First-principles data

An O atom (neighbours Ga at 1.90 Å (which has 3 O), Zn at 1.95 Å (4 O), Zn at 2.02 Å (4 O), Zn at 2.04 Å (4 O); 2.84 Å from the defect) at an O vacancy (charge +1; the missing O was bonded to 1 Ga and 3 Zn; nearest metals Ga at 1.8 Å, Zn at 2.1 Å, Zn at 2.9 Å, Zn at 3.1 Å and Ga at 3.3 Å) in amorphous InGaZnO<sub>4</sub> quenched at 3 K/ps was studied in LAK on r2SCAN geometries (remark: not checked against measurements; a learned potential made the glass; it may ionize in a larger cell; this form is never the stable one in HSE06), where its isotropic ¹⁷O hyperfine coupling equals -68.4 MHz, its principal ¹⁷O hyperfine value (smallest in size) equals -56.6 MHz, its principal ¹⁷O hyperfine value (middle in size) equals -56.9 MHz and its principal ¹⁷O hyperfine value (largest in size) equals -91.7 MHz.